Task: estimate the r2SCAN result for TiPdB (P-3m1).
Answer: density 7.526 g/cm³, mean distance to the nearest neighbour 2.238 Å, lattice constant a 2.958 Å, lattice constant c 9.612 Å and mean distance from the Pd site to its 12 nearest neighbours 2.866 Å

Task: estimate the r2SCAN result for ordered KBaAs0.25P0.75 (P-43m).
Answer: density 3.202 g/cm³, mean distance to the nearest neighbour 3.318 Å, lattice constant a 7.680 Å, mean distance from P to its 8 nearest neighbours 3.318 Å and mean distance from As to its 8 nearest neighbours 3.349 Å

Q: What does r2SCAN give for Cu2ZnSnSe2S2 (Cmm2)?
A: The density is 5.173 g/cm³, the mean distance to the nearest neighbour is 2.353 Å, the lattice constant a is 7.795 Å, the lattice constant b is 7.880 Å, the lattice constant c is 5.573 Å and the mean distance from S to its 4 nearest neighbours is 2.350 Å.

Q: What does PBEsol give for ordered Mg0.25Cd0.75Se (P-43m)?
A: The density is 5.093 g/cm³, the mean distance to the nearest neighbour is 2.596 Å, the lattice constant a is 6.045 Å and the mean distance from the Mg site to its 4 nearest neighbours is 2.575 Å.

Q: What does r2SCAN give for LaMoNAs (P4/nmm)?
A: The density is 7.531 g/cm³, the mean distance to the nearest neighbour is 2.168 Å, the lattice constant a is 4.004 Å, the lattice constant c is 8.906 Å and the mean distance from the Mo site to its 4 nearest neighbours is 2.510 Å.

Task: estimate the PBEsol result for CuPbBi (F-43m).
Answer: density 10.62 g/cm³, mean distance to the nearest neighbour 2.899 Å, lattice constant a 6.694 Å and mean distance from the Pb site to its 4 nearest neighbours 2.899 Å

Task: estimate the r2SCAN result for CoNi5Al2 (I4/mmm).
Answer: density 7.625 g/cm³, mean distance to the nearest neighbour 2.491 Å, lattice constant a 5.044 Å, lattice constant c 6.957 Å, mean distance from Ni to its 12 nearest neighbours 2.501 Å and mean distance from Co to its 12 nearest neighbours 2.501 Å

Q: What does HSE06 give for LaAlF6 (Fm-3m)?
A: The density is 3.281 g/cm³, the mean distance to the nearest neighbour is 1.875 Å, the lattice constant a is 8.275 Å and the mean distance from the Al site to its 6 nearest neighbours is 1.811 Å.